Calculated properties

* clean tungsten (110) versus OH-terminated amorphous SiO2 (4.1 OH/nm²), initial uptake of Hf(NO3)4 after the inhibitor acetic acid (100 Pa; a full layer wherever it stays), precursor gas at 10 Pa: transition-state theory on rev-vdW-DF2//r2SCAN+rVV10 (no better than guessing on published processes) (remark: this method missed its lab check on sticking probabilities; first steps on ideal surfaces, not a film's selectivity; one patch of a glass that a learned potential made; the slab has a lower form; this approach missed its lab check on selectivity; uptake on W(110) is rough) log10 of the ratio of the uptake rate on W(110) to that on SiO2 at 150 °C 10.4